When Na2CdSTe in P3m1 is calculated with r2SCAN+SOC (remark: doubtful: it includes the strain energy of another functional's geometry), the E_form is -1.0 eV atom⁻¹.
We ran r2SCAN0 on BaAs2P in C2/m and found that its cell volume per atom is 27 Å3/atom.
When neutral Sn on the Cd site (site 2 of 2) in Cd3SnSe4 in P4/mmm (32-atom supercell, elemental reference states) is calculated with DFT-LDA (remark: doubtful: it includes the strain energy of another functional's geometry), the defect formation enthalpy ΔH_f is -0.1 eV.
When a sheet of TaPdTe5 in Cmcm (1 layer) is calculated with DFT-LDA, the density of states N(E) averaged over approximately E_F ± 0.2 eV is 0.353 states/eV per atom.
We ran DFT (r2SCAN) on ordered Ga2Te2.5Se0.5 in P1 and found that its conduction-band effective mass is 0.27 mₑ.
When Hf3Ta2C5 in C2/m is calculated with DFT (PBEsol), the density of states N(E) averaged over approximately E_F ± 0.4 eV is 0.261 states/eV per atom.
When Mg2Zn3Se2Te3 in R3m is calculated with hybrid DFT (HSE06), the lattice parameter a is 4.297 Å, the unit-cell parameter c is 52.73 Å, the calculated density is 4.641 g/cm^3, the average nearest-neighbor distance is 2.611 Å and the closest atom–atom distance is 2.574 Å.
We ran hybrid DFT (HSE06) on Ti substituting for In in indium monosulfide (InS) in Pnnm (25% Ti doping) and found that its calculated E_LUMO − E_HOMO is 0.889 eV, its net spin magnetization integrated over the cell is 1 Bohr magnetons and its largest local spin magnetic moment μ_spin is 0.871 Bohr magnetons.
We ran DFT (r2SCAN) on a neutral Mg vacancy in SrMg2Ag9 in R-3m (48-atom supercell, elemental reference states) and found that its defect formation enthalpy ΔH_f is 1.3 eV.
We ran v2-sregTM on Re substituting for W in W4Mo5 in I4/mmm (1/12 substitution) and found that its density of states N(E) averaged over approximately E_F ± 0.4 eV is 0.599 states/eV per atom.
When Si substituting for Ge in Sc4Rh7Ge6 in Im-3m (1/12 substitution) is calculated with DFT (r2SCAN), the ΔE_sub is -0.4 eV.
We ran HSEsol on Cu substituting for Co in W2RhCo in I4/mmm (1/8 substitution) and found that its density of states N(E) averaged over approximately E_F ± 0.4 eV is 0.376 states/eV per atom.
We ran DFT (PBEsol) on MoMnCo2 in P4/mmm and found that its density of states N(E) averaged over approximately E_F ± 0.4 eV is 0.883 states/eV per atom, its spin polarisation in the vicinity of the Fermi level is 0.78 % and its largest local spin magnetic moment μ_spin is 1.361 Bohr magnetons.
When the (110) facet of TiRh5Ga4 in P4/mmm (8.3 Å thick film) is calculated with HSE12s (remark: doubtful: it includes the strain energy of another functional's geometry), the specific surface energy is 1.7 J/m2.
We ran DFT (PBEsol) on Pd10ZnCuBi2 in I4/mmm and found that its density of states N(E) averaged over approximately E_F ± 0.4 eV is 0.665 states/eV per atom and its excess enthalpy over a mechanical mixture of P4/mmm Pd5ZnBi and P4/mmm Pd5CuBi is 3.107 meV per atom.
We ran HISS+SOC on a film with its surfaces parallel to the (10-10) planes of V2W (slab thickness ca. 11 Å, Miller indices {211} in the underlying cubic lattice, Nb substitution at the outermost V positions) and found that its density of states N(E) averaged over approximately E_F ± 0.2 eV is 0.689 states/eV per atom.
We ran hybrid DFT (HSE06) on the (10-10) surface of Sc6RuGe2 in P-62m (18.7 Å film) and found that its density of states N(E) averaged over approximately E_F ± 0.2 eV is 0.610 states/eV per atom.
We ran DFT (r2SCAN) on the (010) facet of Ga2AlPAs2 in Imm2 (5.9 Å thick film) and found that its average nearest-neighbor distance is 2.396 Å, its vertical distance between the film's topmost and bottommost nuclei is 4.485 Å and its closest atom–atom distance is 2.345 Å.
We ran hybrid DFT (HSE06) on In substituting for Zn (next to 2 Pt and 1 Zn) in Y2PtZn3 in Pmm2 (1 in 24) (remark: doubtful: it includes the strain energy of another functional's geometry) and found that its ΔE_sub is 0.1 eV.
We ran DFT (r2SCAN) on orthorhombic SrSnO3 in Pnma and found that its lattice parameter a is 5.730 Å, its unit-cell edge length b is 8.087 Å and its unit-cell parameter c is 5.721 Å. When SrSnO3 (Pnma) is measured, a = 4.033 Å (perovskite, on the paper's own axes).
When Ge substituting for Pt in PtTe in R-3m (1 in 14) is calculated with rVV10, the density of states N(E) averaged over approximately E_F ± 0.4 eV is 0.527 states/eV per atom.
When neutral Te on the Cu site in CaScCuS2Te in Cmcm (36-atom supercell, elemental reference states) is calculated with DFT (PBEsol) (remark: doubtful: the cell, or its vacuum, may be too small for this result), the defect formation enthalpy ΔH_f is 3.4 eV.
We ran PBEsol+U on BaPbUCoO6 in F-43m and found that its net spin moment is 0.3 Bohr magnetons per atom.
When AgAlSiSe4 in I-4 is calculated with HISS, the calculated widest band gap in the vicinity of the Fermi level is 3.360 eV and the calculated E_LUMO − E_HOMO is 3.360 eV.